Computed values

BEEF-vdW gives the neutral point defect V_Mg (next to 12 Mg) in CaMg14Hf in P-6m2 (32-atom cell) an average DOS within approximately ±0.4 eV of the Fermi level of 0.574 states/eV per atom.
TM gives the point defect Se_P in W3P in I-42m (12.5% Se) an average DOS within approximately ±0.4 eV of the Fermi level of 0.614 states/eV per atom.
hybrid DFT (HSE06) predicts that the neutral point defect Pd_Si (6-fold site) in Pd2AuSi4 in R-3m (28-atom cell) has an average DOS within approximately ±0.4 eV of the Fermi level of 0.287 states/eV per atom.
DFT (r2SCAN) gives a neutral Ir vacancy (site 2 of 4) in ZrTa2Ir9 in P4/mmm (24-atom cell) an average outward displacement of the defect's nearest neighbors of -0.021 Å and a maximum change in position of a host atom of 0.063 Å.
AM05 gives Ti4Ag7Au in I4mm (remark: doubtful: it includes the strain energy of another functional's geometry) an E_f of -0.1 eV/atom.
hybrid DFT (HSE06) predicts that the neutral point defect V_Pd in Ca3Pd4Al4 in I-42m (33-atom cell, from the pure elements) (remark: doubtful: it includes the strain energy of another functional's geometry) has a formation enthalpy of 2.2 eV.
rVV10 gives the neutral point defect Ge_i in CaGe2P2 in R-3m (35-atom cell) an average DOS within approximately ±0.4 eV of the Fermi level of 0.176 states/eV per atom.
DFT (PBEsol) predicts that Al6P2As3Sb in Pmm2 has a cell volume per atom of 23 Å³/atom.
PET-MAD-S 1.6 (machine-learned potential) gives HfTi2Bi in P21/m a cell volume per atom of 21 Å³/atom.
DFT (r2SCAN) gives Fr2N2Br in C2/m an average DOS within approximately ±0.2 eV of the Fermi level of 0.614 states/eV per atom.
hybrid DFT (HSE06) predicts that the point defect Li_Zn in a sheet of ZnIn2Se4 (1 in 4) (remark: doubtful) has a workfunction of 7.1 eV.
r²SCAN+rVV10 gives the neutral point defect V_Ti in Sr3Ti2AlO9 in P-3m1 (45-atom cell, from the pure elements) a formation enthalpy of 17.4 eV.
optPBE-vdW gives the neutral point defect V_Ga (site 3 of 3) in Sr2Zn3Ga4Si in P-4m2 (30-atom cell) an average DOS within approximately ±0.4 eV of the Fermi level of 0.335 states/eV per atom.
DFT (r2SCAN) predicts that Lu substituting for Pb in PbSe2 in I4/mcm (12.5% Lu) has an a of 6.471 Å, a c-axis length of 7.659 Å, an average of the 8 shortest interatomic distances from the doping site of 2.981 Å and a relative change in mean atomic volume of -2.021 %.
DFT (r2SCAN) predicts that SrN6 in Fddd has a cell volume per atom of 15 Å³/atom.
r²SCAN+SOC gives Ca2Pd2Au3 in C2/m a cell volume per atom of 20 Å³/atom.